Compound; Case; Method; Remark; Change in the ferromagnetic slab's spin moment on coating [μB per molecule]
bare Co(0001) substrate; ordered monolayer of the amine C8H19N (R-NH2 → RNH2*, R = octyl), 4.76 molecules per square nanometre, with 1 in the computational cell; rev-vdW-DF2; "not checked against measurements; uncertain by about 0.2 μB"; -0.4